First-principles data

With r2SCAN+D3(BJ), we obtain for triclinic Re2SSe3 [P-1] a hole mass (harmonic mean over directions) of 1.102 m_e.

Calculations on the V_Mg[0] defect (site 2 of 4) in monoclinic MgZnSe2 [Cm] (32-atom cell) with optB86b-vdW (remark: doubtful: the moment doesn't fit the electron count, so bands are partly filled on this k-mesh) yield a net spin moment of the cell of 1.864 μB and a largest spin moment on one atom of 0.287 μB.

With HSE06+D3, we obtain for a 2D sheet of orthorhombic ZrSSe [Pmn2_1] (3 layers) (remark: doubtful) an electron affinity of 5.0 eV.

Calculations on monoclinic Mg2Zr6Co5Ru3 [Pm] with SOGGA (remark: doubtful: it includes the strain energy of another functional's geometry) yield an energy of mixing from MgZr3Ru4 and MgZr3Co4 in the R-3m structure of -2.846 meV/atom.